optB88-vdW//rev-vdW-DF2 gives RuO<sub>2</sub> adsorbate on Ru/Si-terminated RuSi(110) in the CsCl structure (remark: the same calculation in rev-vdW-DF2 missed its lab check; the surface itself rearranges) an adsorption energy (negative if bound) of -5.40 eV and a formation energy (against Ru(s), H2O(g) and H2(g)) of 0.36 eV.
RPBE-D3//r²SCAN+rVV10 predicts that PH3 adsorbed on a free monolayer of WS2 (coverage 0.72 per nm², intact) (remark: not checked against measurements) has an adsorption energy (negative if bound) of -0.21 eV.
RPBE-D3//r²SCAN+rVV10 predicts that HCl on the clean diamond(100)-(2×1) surface with symmetric dimers (associative (non-dissociative) adsorption at 0.99 nm⁻²) (remark: the same calculation in r2SCAN+rVV10 missed its lab check; at best metastable, as a reacted form is lower in r2SCAN+rVV10) has an adsorption energy (negative if bound) of -0.19 eV.
RPBE//rev-vdW-DF2 predicts that PtF<sub>5</sub> adsorbate on PtSi(011) with Si termination, indexed with axes b < a < c (remark: the same calculation in rev-vdW-DF2 missed its lab check; some starts fell apart, so it may be short-lived) has an adsorption energy (negative if bound) of -5.24 eV and a formation energy (against Pt(s), HF(g) and H2(g)) of 2.36 eV.
r²SCAN+rVV10 predicts that GaMe3 adsorbed on aminated monoclinic HfO2(001), with 3.8 bridging NH2 and 3.8 bridging OH per nm² (associative (non-dissociative) adsorption at 0.95 nm⁻²) (remark: not checked against measurements; the surface is metastable, as it has a lower form) has an adsorption energy (negative if bound) of -1.09 eV.
RPA+rSE@PBEsol//r²SCAN+rVV10 predicts that H<sub>2</sub>S at the clean hexagonal La<sub>2</sub>O<sub>3</sub>(0001) surface (associative (non-dissociative) adsorption at 0.83 nm⁻²) (remark: not checked against measurements; at best metastable, as a reacted form is lower in r2SCAN+rVV10) has an adsorption energy (negative if bound) of -0.39 eV.
ωB97M-V//r²SCAN+rVV10 gives N<sub>2</sub>O on Ge(100)-(2×1) with each dimer atom capped by a single H (associative (non-dissociative) adsorption at 0.78 nm⁻²) (remark: not checked against measurements) an adsorption energy (negative if bound) of -0.23 eV.
ωB97M-V//r²SCAN+rVV10 predicts that CF<sub>3</sub> on Si(100)-(2×1) with each dimer atom capped by a single Cl (associative (non-dissociative) adsorption at 0.85 nm⁻²) (remark: not checked against measurements; a bond of the surface opens) has an adsorption energy (negative if bound) of -0.47 eV.
rev-vdW-DF2 predicts that SiH<sub>3</sub>I/Cu(111) (remark: this method missed its lab check) has an adsorption energy (negative if bound) of -0.65 eV and a formation energy (against SiH4(g), HI(g) and H2(g)) of -1.30 eV.
rev-vdW-DF2//r²SCAN+rVV10 predicts that RuO<sub>4</sub> on pristine cubic (bixbyite) Y<sub>2</sub>O<sub>3</sub>(111) (associative (non-dissociative) adsorption at 0.52 nm⁻²) (remark: not checked against measurements; its spin isn't that in which it was relaxed; the gap nearly closes, so it's sensitive to the cell and method) has an adsorption energy (negative if bound) of -1.41 eV.
rev-vdW-DF2//r²SCAN+rVV10 gives H<sub>2</sub>S adsorbed on a fluorinated α-Al<sub>2</sub>O<sub>3</sub>(1-102) surface bearing 8.2 terminal F/nm² and 8.2 bridging F/nm² (associative (non-dissociative) adsorption at 0.82 nm⁻²) (remark: not checked against measurements; the surface is metastable, as it has a lower form; a bond of the surface opens) an adsorption energy (negative if bound) of -0.45 eV.
HSE06-D3//r²SCAN+rVV10 predicts that TiCl<sub>4</sub> adsorbed on hydroxylated tetragonal SrTiO<sub>3</sub>(001), SrO-terminated, with 3.3 OH bridging two Sr and 3.3 lattice OH per nm² (associative (non-dissociative) adsorption at 0.83 nm⁻²) (remark: not checked against measurements; the real surface's reconstruction is left out; the surface is metastable, as it has a lower form; a bond of the surface opens) has an adsorption energy (negative if bound) of -4.00 eV.
r²SCAN+rVV10 gives hydroxylated wurtzite ZnO(0001) (5.6 bridging OH per nm²) with adsorbed H<sub>2</sub> (associative (non-dissociative) adsorption at 0.92 nm⁻²) (remark: not checked against measurements; the slab has an unscreened polarization field) an adsorption energy (negative if bound) of -0.10 eV.
r²SCAN+rVV10//rev-vdW-DF2 predicts that Al(CH3CH(CH2)CH3)2(N(CH3)2) adsorbed on Al-terminated Al3Ta(110) (remark: the same calculation in rev-vdW-DF2 missed its lab check) has an adsorption energy (negative if bound) of -2.28 eV and a formation energy (against Al(s), CH4(g), NH3(g) and H2(g)) of 5.35 eV.
rev-vdW-DF2 gives CH2CCH2 adsorbed on Mo/Si-terminated tetragonal MoSi2(110) (remark: this method missed its lab check) an adsorption energy (negative if bound) of -2.44 eV and a formation energy (against CH4(g) and H2(g)) of 2.27 eV.
rev-vdW-DF2//r²SCAN+rVV10 predicts that HBr on fluorinated β-phase Ga<sub>2</sub>O<sub>3</sub>(010) with terminal and bridging F densities of 2.9 and 8.7 nm⁻² (associative (non-dissociative) adsorption at 0.73 nm⁻²) (remark: not checked against measurements; the surface is metastable, as it has a lower form; at best metastable, as a reacted form is lower in r2SCAN+rVV10) has an adsorption energy (negative if bound) of -0.61 eV.
r²SCAN+rVV10//rev-vdW-DF2 gives CH<sub>2</sub>CHCH<sub>2</sub>-precovered Mo(110) (1.8 CH<sub>2</sub>CHCH<sub>2</sub> per nm²) with adsorbed H<sub>2</sub> (1.12 nm² of surface per periodic cell) (remark: the same calculation in rev-vdW-DF2 missed its lab check on clean surfaces) an adsorption energy (negative if bound) of -0.49 eV.
r²SCAN+rVV10//rev-vdW-DF2 predicts that Cu(hfac)(vtms) adsorbed on Al-terminated θ-CuAl2(001) (hfac: hexafluoroacetylacetonate, vtms: vinyltrimethylsilane, SiC5H12) (remark: the same calculation in rev-vdW-DF2 missed its lab check) has an adsorption energy (negative if bound) of -3.55 eV and a formation energy (against Cu(s), CH4(g), SiH4(g), H2O(g), HF(g) and H2(g)) of 10.48 eV.
ωB97M-V//r²SCAN+rVV10 gives octamethylcyclotetrasiloxane adsorbed on α-cristobalite SiO2(101) with 4.9 single silanols per nm² (associative (non-dissociative) adsorption at 0.61 nm⁻²) (remark: the same calculation in r2SCAN+rVV10 missed its lab check) an adsorption energy (negative if bound) of -1.13 eV.
RPBE//rev-vdW-DF2 predicts that CH<sub>3</sub>/Pt(111) (remark: the same calculation in rev-vdW-DF2 missed its lab check) has an adsorption energy (negative if bound) of -1.75 eV and a formation energy (against CH4(g) and H2(g)) of 0.62 eV.
rev-vdW-DF2//r²SCAN+rVV10 predicts that ZnEt2 adsorbed on bare α-MoO3(010) (associative (non-dissociative) adsorption at 0.77 nm⁻²) (remark: not checked against measurements; the program warned about an electronic state; the gap nearly closes, so it's sensitive to the cell and method; at best metastable, as a reacted form is lower in r2SCAN+rVV10) has an adsorption energy (negative if bound) of -0.75 eV.
RPA+rSE@PBEsol//r²SCAN+rVV10 predicts that HfCl<sub>4</sub>/β-Si<sub>3</sub>N<sub>4</sub>(0001) with 6.0 Cl nm⁻² and 6.0 NH nm⁻² (associative (non-dissociative) adsorption at 0.67 nm⁻²) (remark: not checked against measurements) has an adsorption energy (negative if bound) of -0.34 eV.
rev-vdW-DF2 predicts that HF adsorbed on Ni-terminated δ-Ni2Si(100) (axes b < a < c) (remark: this method missed its lab check) has an adsorption energy (negative if bound) of -0.29 eV.
rev-vdW-DF2//r²SCAN+rVV10 gives HfCl4 adsorbed on bare MgO(100) (coverage 0.71 per nm², intact) (remark: not checked against measurements; a bond of the surface opens) an adsorption energy (negative if bound) of -2.03 eV.